Compound	Space group	Case	Method	Remark	Result
hydroxylated monoclinic ZrO₂ (1̄11) surface with a bridging OH density of 4.5 nm⁻²	-	reaction Ru(tmm)(CO)3 → Ru(tmm)(CO)2* + CO (Ru(tmm)(CO)3 = tricarbonyl(trimethylenemethane)ruthenium) at a full inhibitor layer of bis(dimethylamino)dimethylsilane (bound by SiMe2(NMe2)2 + H* → SiC4H12N* + C2H7N; 2.3 per nm²), less one molecule per cell,, cell footprint 1.33 nm², gas pressure set to 10 Pa	transition-state theory on ωB97M-V//r²SCAN+rVV10	not checked against measurements; an unconfirmed saddle; with estimated vibrations	Arrhenius activation energy of the reaction from the adsorbed state (250 °C) 1.56 eV; log10 of the rate constant of the reaction from the adsorbed state in s⁻¹ (250 °C) -2.0; log10 of the reverse rate constant in s⁻¹ (250 °C) 7.3; log10 of the reaction probability per collision (250 °C) -9.1
5-layer stack of WS2 in AbA BaB CbC BaB AbA stacking	-	registry given bottom first, anions in caps	rev-vdW-DF2	not checked against measurements	spacing between the facing atomic planes of layers 1 and 2 (from the bottom) 3.056 Å; spacing between the facing atomic planes of layers 2 and 3 (from the bottom) 3.050 Å; spacing between the facing atomic planes of layers 3 and 4 (from the bottom) 3.050 Å; spacing between the facing atomic planes of layers 4 and 5 (from the bottom) 3.056 Å
clean Mo(110)	-	reaction ZnEt2 → C4H9Zn* + H* (by C-H scission; ZnEt2 = diethylzinc) at a full inhibitor layer of aniline (bound by aniline → C6H6N* + ½ H2; 2.6 per nm²), cell footprint 1.54 nm², gas pressure set to 10 Pa	transition-state theory on optB88-vdW//r²SCAN+rVV10	not checked against measurements; its electronic state is in doubt; the inhibitors move aside, over an unknown barrier; with estimated vibrations	log10 of the rate constant of the reaction from the adsorbed state in s⁻¹ (250 °C) -8.1
wurtzite GaN	-	point defect Y_Ga	DD-RSH-CAM	-	distance from the Y atom to its nearest neighbour, N (charge 0) 2.15 Å; displacement of the Y atom from the lattice site (charge 0) 0.03 Å
amorphous SiO2 with 4.1 OH per nm²	-	reaction [C4H9O3P]H* + HfCp(NMe2)3 → [C4H9O3P]Hf(C5H5)(NMe2)2* + HNMe2 (HfCp(NMe2)3 = (cyclopentadienyl)tris(dimethylamido)hafnium) at a full inhibitor layer of butylphosphonic acid (bound by BuPO3H2 + OH* → PC4H10O3* + H2O; 3.4 per nm²), 1.45 nm² cell	ωB97M-V//r²SCAN+rVV10	not checked against measurements; one patch of a glass that a learned potential made; the slab has a lower form	reaction energy (from the separated reactants to the adsorbed products) -2.37 eV; reaction energy (from the separated reactants to the separated products) -1.70 eV
intermediate in the aqueous cleavage of the Hf-N bond of Hf(OH)3-NH2 (a cluster model of the oxidised surface of a nitride of Hf) by HF	-	3 further explicit waters, etchant at 1 mol/L, a path on which the metal first binds the new group; at this point: with the bond whole and a new group other than water on the metal	ωB97M-V/SMD//B3LYP-D4	-	Hf-N Wiberg bond order (bond to the leaving group) 0.33; intrinsic atomic orbital charge on the central Hf 1.73 e; intrinsic atomic orbital charge on the leaving N -0.80 e; Hf-F Wiberg bond order (new bond) 0.61
CH₃NC(CH₃)NCH₂* dissociation to CH₃NC(CH₃)NCH* + H* at the (101̄5) surface of ruthenium	-	-	r²SCAN+rVV10//rev-vdW-DF2	the same calculation in rev-vdW-DF2 missed its lab check	activation barrier from the adsorbed reactant 0.70 eV; energy of the transition state relative to the gas-phase reactant -3.43 eV
an O vacancy near the interface of amorphous HfO2 on amorphous InGaZn4O7	-	1.8 Å into the amorphous InGaZn4O7 from interface 1, total charge 0, reaction: the O vacancy + H2 → 2 H on its cations	r²SCAN + transition-state theory with a kT/h prefactor	one path at one site in one model; more than one step, with one saddle converged; not checked against measurements	log10 of the zero-point-corrected reverse rate per second (at 125 °C) -1.4; log10 of the zero-point-corrected reverse rate per second (at 400 °C) 4.7
gas-phase DEA reaction CHFClI + e⁻ → CHFCl + I⁻	-	-	CCSD(T)//ωB97X-D3(BJ)	not checked against measurements	thermochemical threshold energy at 0 K -0.90 eV
ZB GaAs	-	As vacancy, +3 charge state, 1 × 10²⁰ defects per cm³, excluding phonon scattering by free carriers	r²SCAN + T-matrix and Boltzmann transport	this method missed its lab check on dopants that give free carriers; the defect's scattering is probably a little low; a lower structure may have been missed; this charge state may not be the stable one	mean phonon-defect scattering rate (0.5 THz) 0.31 ns⁻¹; mean phonon-defect scattering rate (1 THz) 6.3 ns⁻¹; mean phonon-defect scattering rate (1.5 THz) 47 ns⁻¹; mean phonon-defect scattering rate (2 THz) 130 ns⁻¹; mean phonon-defect scattering rate (3 THz) 110 ns⁻¹; mean phonon-defect scattering rate (4 THz) 34 ns⁻¹
B1 MgO	-	point defect Ni_Mg, +2 charge state, 1 × 10²⁰ defects per cm³, excluding phonon scattering by free carriers	HSE06 (partly with r²SCAN force constants) + T-matrix and Boltzmann transport	the same calculation in r2SCAN missed its lab check on dopants that give free carriers; the defect's scattering is probably a little low	lattice thermal conductivity at 300 K (with only the defect's force-constant change) 46.2 W/(m K)
an isolated pair of neutral Nb and La atoms	-	lowest electronic state found	scalar-relativistic r²SCAN	-	highest occupied orbital energy (1.4 Å apart) -4.08 eV; highest occupied orbital energy (1.5 Å apart) -3.79 eV; highest occupied orbital energy (1.6 Å apart) -3.58 eV; highest occupied orbital energy (1.8 Å apart) -2.96 eV; highest occupied orbital energy (2 Å apart) -2.70 eV; highest occupied orbital energy (2.2 Å apart) -3.28 eV
reaction IrCl₂Br(g) + e⁻ → IrClBr⁻(g) + Cl(g)	-	-	PBE0-D3(BJ)//ωB97X-D3(BJ)	not checked against measurements	thermochemical threshold energy at 0 K -0.36 eV
Si₀.₅Ge₀.₅(100)(2×1) surface with one hydrogen atom bonded to each end of every dimer	-	surface Si atom (bonded to Si and Ge, and to 2 F of the adsorbate; level with the adsorbate-free surface's top heavy atom) beside reacted SF6 (split into F4S (with no bond to the surface) and 2 × F (on Si)), adsorption density 0.82 nm⁻²	PBEsol ΔSCF on r²SCAN+rVV10 geometries	its lab check passed, but had no case like this; one random arrangement of the alloy; other products may be lower	core-level Si 2p3/2 binding energy (from the vacuum level of the adsorbate-free surface, calibrated to one measured line) 106.10 eV; core-level Si 2p3/2 binding-energy shift (relative to the substrate's own line) 2.02 eV
clean α-Al₂O₃(0001) surface	-	ordered monolayer of the carboxylic acid C13H23F3O2 (R-COOH → RCOO* + H*, R = 12,12,12-trifluorododecyl, H* on a surface anion), 3.41 molecules/nm², 2 per cell	rev-vdW-DF2	this kind of calculation missed its lab check; such tilts were far too large	mean tilt of the tails from the surface normal 52 degrees
HfAl	Cmcm, No. 63	hop of a host Hf atom into an adjacent Hf vacancy, jump vector (0.5, 0.17, 0.5) in fractional coordinates, jump length 3.28 Å	PBEsol + a wind-force scattering model	the same calculation in r2SCAN missed its lab check; its sign is often wrong in transition metals	electron-wind coefficient K, the wind's effective charge times the resistivity (negative if pushed along the electron flow) (current along the jump) 91 μΩ cm